Calculated properties

[DFT-r2SCAN] Ba8Ga7 (space group P213): pressure derivative of the band gap = -23.2 meV/GPa, computed slope of E_g versus the natural logarithm of volume = 0.54 eV, computed slope of the minimum direct gap vs. ln(V/V_0) = 0.54 eV, d(log moment)/d(log volume) = 0.72, modulus of hydrostatic compression = 23.3 GPa
[DFT-r2SCAN] orthorhombic YPdSn (space group Pnma) (remark: metallic, and in good metals electrons carry most of the heat): B/G ratio = 2.36, longitudinal sound velocity = 4.46 km s⁻¹, shear wave velocity = 2.32 km s⁻¹, v_m = 2.60 km s⁻¹, T_Debye = 276 K, lower limit of lattice thermal conductivity = 0.64 W/m-K
[r2SCAN+rVV10] monoclinic CsRbTiTe3 (space group C2/m): E_form = -1.11 eV/atom
[DFT-r2SCAN] orthorhombic La3Ir2Cu2Si4 (space group Immm): stiffness coefficient c11 = 230 GPa, stiffness coefficient c12 = 82.3 GPa, stiffness coefficient c13 = 67.9 GPa, stiffness coefficient c22 = 200 GPa, stiffness coefficient c23 = 79.5 GPa, stiffness coefficient c33 = 196 GPa